First-principles data

calcium nickel copper arsenide (Ca$_2$NiCuAs$_2$) (space group P-6m2, #187), (10-13) surface, no spin; r2SCAN+rVV10; surface formation energy: 1.23 J m⁻²